Simulation summary

We ran r2SCAN+D3(BJ) on Y4O4I3Br (Cm) and found that its volume is 25.1 Å³/atom.